Simulation summary

Formula  Symmetry  System  Functional  Density of states within about 0.4 eV of the Fermi level [states/eV per atom]
Ti3Rh  Cmcm  Ta incorporated on the Ti sublattice (site 1 of 2), 1 of 24 replaced  BEEF-vdW  1.062